Computed values

[r2SCAN with semicore states] amorphous In-Zn oxide (In:Zn = 1:1), Zn atom (bonded to 4 O at 1.87 to 2.19 Å), defect-free, quenched sample 6 (remark: such values missed their lab check; a learned potential made the glass): ⁶⁷Zn C_Q = 28.4 MHz